Simulation summary

crystal	symmetry	theory	remark	result	expt.
cubic AsCu3Se4	No. 215	DFT-r2SCAN	doubtful; metallic, and in good metals electrons carry most of the heat; the lattice part leaves out scattering by electrons, so may be too high	electronic contribution to the thermal conductivity at room temperature (Wiedemann–Franz law) 16.00 W/m-K; direction-averaged lattice contribution to the thermal conductivity at room temperature 3.732 W/m-K; average lattice thermal conductivity of the isotopically pure crystal at room temperature 3.765 W/m-K	AsCu3Se4 (I-42m): thermal conductivity = 1.9 W/(m K) (300 K)
orthorhombic Cu2GeTe3 (copper germanium telluride)	No. 44	PET-MAD-S 1.6 (machine-learned potential)	metallic, and in good metals electrons carry most of the heat; the lattice part leaves out scattering by electrons, so may be too high	electronic thermal conductivity at room temperature from the Wiedemann–Franz law (PBEsol+SOC) 9.800 W/m-K; direction-averaged lattice contribution to the thermal conductivity at room temperature 8.487 W/m-K; average lattice thermal conductivity of the isotopically pure crystal at room temperature 8.675 W/m-K	Cu2GeTe3 (phase not stated): thermal conductivity = 13 W/(m K) (sample with excess Te)